{"compound": "bare (110) surface of NiAl", "system": "ordered monolayer of the sulfonic acid C8H18O3S (R-SO3H → RSO3* + ½ H2, R = octyl), 4.33 molecules per nm², 1 per cell", "method": "BEEF-vdW on rev-vdW-DF2 geometries", "remark": "not checked against measurements", "reaction energy per molecule (from the uncoated surface and the gas, negative if favourable) [eV]": -2.18, "work function of the uncoated surface [eV]": 4.93}
{"compound": "decomposition of SiH3CH3* to CH3* + SiH3* on amidinate-covered Co/Si-terminated CoSi(100) at 1.3 iPr-amd/nm²", "system": "1.56 nm² cell, iPr-amd: N,N'-diisopropylacetamidinate", "method": "harmonic transition-state theory on r²SCAN+rVV10//rev-vdW-DF2", "remark": "the same calculation in rev-vdW-DF2 missed its lab check on clean surfaces' barriers; the barrier may be too high, as the path starts above the reactants' lowest state; the slab's lower magnetic state isn't used", "log10 of the backward rate constant in s⁻¹ (300 °C, per site at unit coverages)": 1.1, "log10 of the reaction probability per collision from the gas (300 °C, if the layer doesn't block it)": -1.7}
{"compound": "Al(N(CH3)2)2(Me-amd) adsorbate on the (Al,Ru)-terminated RuAl(110) slab", "system": "Me-amd: N,N'-dimethylacetamidinate", "method": "optB88-vdW//rev-vdW-DF2", "remark": "the same calculation in rev-vdW-DF2 missed its lab check", "adsorption energy (negative if bound) [eV]": -2.65, "formation energy (against Al(s), CH4(g), NH3(g) and H2(g)) [eV]": 3.66}
{"compound": "4H-SiC", "system": "point defect Ru_Si, 4H polytype, charge +1, spin 1/2, on the hexagonal site of Si, about C1 symmetry, nucleus: Si with 4 C at 1.88 to 1.90 Å, 3.12 Å from the atom with the most spin", "method": "HSE", "remark": "sensitive to the k-mesh; the isotropic part lacks core polarization", "principal ²⁹Si hyperfine value (smallest in size) [MHz]": -6.71, "principal ²⁹Si hyperfine value (middle in size) [MHz]": -7.04, "principal ²⁹Si hyperfine value (largest in size) [MHz]": -18.4}
{"compound": "monoclinic HfO2", "system": "W_Hf–S_O center, charge -1, spin 3/2, on the O site with 3 Hf at a mean 2.08 Å, about C1 symmetry, nucleus: Hf with 6 O at 2.09 to 2.21 Å and 1 S at 2.40 Å, 4.39 Å from the atom with the most spin", "method": "r²SCAN on HSE06 geometries", "net spin on the atom (in its Voronoi cell) [electrons]": 0.029}
{"compound": "Ti-site Mo at the (131) twin boundary in the C54 phase of TiSi2", "system": "substituting for Ti 3.2 Å from the boundary plane, one solute atom per 0.73 nm², with a the shortest axis and c the longest", "method": "r²SCAN", "remark": "not checked against measurements", "segregation energy from a substitutional site in bulk TiSi2 (negative if bound) [eV]": 0.19}
{"compound": "bare (1-102) surface of α-Al2O3", "system": "ordered monolayer of the phosphonic acid C8H19O3P (R-PO(OH)2 → RPO3H* + H*, R = octyl, H* on a surface anion)", "method": "rev-vdW-DF2", "remark": "not checked against measurements; a small difference, which magnifies errors; at one density or more, protons moved, so the layer isn't quite the equation's product", "reaction energy per added molecule (on going from 2.74 to 4.11 per nm², negative if favourable) [eV]": -4.6}
{"compound": "amorphous Ga-Zn oxide (Ga:Zn = 2:1)", "system": "O atom (neighbours Ga at 1.81 Å (which has 4 O), Zn at 1.93 Å (4 O), Ga at 1.93 Å (5 O); 3.43 Å from the defect) at an O vacancy (charge +2; the missing O was bonded to 2 Ga and 1 Zn; nearest metals Ga at 1.9 Å, Ga at 2.0 Å, Zn at 2.0 Å, Zn at 3.2 Å and Ga at 3.3 Å), 1 eV broadening, energy scale calibrated to ZnO's measured peak", "method": "r²SCAN with a full core hole", "remark": "not checked against measurements; a learned potential made the glass; includes a lasting rearrangement of the glass", "peak cross-section of the O K-edge absorption (1st of 4 peaks) [Mb]": 1.09, "peak cross-section of the O K-edge absorption (2nd of 4 peaks) [Mb]": 0.88, "peak cross-section of the O K-edge absorption (3rd of 4 peaks) [Mb]": 0.64, "peak cross-section of the O K-edge absorption (4th of 4 peaks) [Mb]": 0.41}
{"compound": "homogeneous gas-phase protolytic reaction between RuOF4 and H2O2 producing RuO(OOH)F3 and HF", "method": "ωB97X-D3(BJ)", "Ru-O distance (new bond in the first product) [Å]": 1.86, "Ru-O Mayer bond order (new bond in the first product)": 1.05, "Hirshfeld charge on the Ru in the first product [e]": 0.94, "H-F distance (new bond in the second product) [Å]": 0.93, "H-F Mayer bond order (new bond in the second product)": 0.97}
{"compound": "Ta36Si24C40 (amorphous)", "system": "melt-quenched", "method": "GGA-PBEsol", "remark": "some light atoms bonded to each other; a learned potential made the glass", "typical distance from Si to the nearest Si [Å]": 2.47, "typical distance from Si to the nearest Ta [Å]": 2.60, "typical distance from Si to the nearest C [Å]": 1.94, "typical distance from Ta to the nearest Ta [Å]": 2.92, "typical distance from Ta to the nearest C [Å]": 2.13, "typical distance from C to the nearest C [Å]": 2.28}
{"compound": "ligand redistribution TiH3Cl(g) + SiH4(g) → TiH4(g) + SiH3Cl(g)", "method": "PBE0-D3(BJ)//ωB97X-D3(BJ)", "remark": "not checked against measurements", "reaction enthalpy at 298 K [kJ/mol]": 129.7}
{"compound": "P21/c monoclinic phase of Hf0.75Zr0.25O2 with Ge dopants occupying 3.12% of cation sites", "system": "stress-free, one quasi-random Hf23Zr8GeO64 cell", "method": "r²SCAN", "remark": "not checked against measurements", "energy relative to the polar Pca21 phase [meV per formula unit]": -55.5}
{"compound": "Si(100)-(2×1) with coadsorbed OH and H (one pair per dimer, all OH along one edge of the dimer row)", "system": "band of the bend of OH bonded to Si (mixed with the Si-O stretch of OH bonded to Si; motion of the slab's own bonds; 4 modes per cell), 1.2 nm² cell", "method": "GGA-PBEsol", "remark": "not checked against measurements", "infrared intensity (per cell, field normal to the surface) [km/mol]": 56}
{"compound": "surface reaction AlH2F* → AlH2* + F* on aluminum-terminated D023-ZrAl3(110)", "method": "optB88-vdW//rev-vdW-DF2", "remark": "the same calculation in rev-vdW-DF2 missed its lab check", "activation barrier from the adsorbed reactant [eV]": 0.52, "energy of the transition state relative to the gas-phase reactant [eV]": -1.48}
{"compound": "hydroxyl-covered wurtzite-type ZnO(0001) bearing 5.6 bridge-bonded OH groups per square nanometer", "system": "surface Zn atom (bonded to 3 O, and to O of the adsorbate; 1.4 Å below the adsorbate-free surface's top heavy atom) beside the adsorbed product of the step OH* + EtOH → OEt* + H2O, coverage 0.92 per nm²", "method": "PBEsol ΔSCF on r²SCAN+rVV10 geometries", "remark": "the slab has an unscreened polarization field; the slab's own field lowers the top's lines by roughly 0.2 eV against the substrate's; its calibration, in a metal, may not carry over; the product may have lower forms", "core-level Zn 2p3/2 binding energy (from the vacuum level of the adsorbate-free surface, calibrated to one measured line) [eV]": 1024.31}
{"compound": "bare rutile TiO2(110)", "system": "ordered monolayer of the phosphonic acid C11H25O3P (R-PO(OH)2 → RPO3H* + H*, R = undecyl, H* on a surface anion), 2.61 molecules per nm², 1 per cell", "method": "rev-vdW-DF2", "remark": "not checked against measurements; sensitive to the slab's thickness", "reaction energy per molecule (from the uncoated surface and the gas, negative if favourable) [eV]": -3.38, "reaction energy per area (from the uncoated surface and the gas, negative if favourable) [eV/nm²]": -8.8}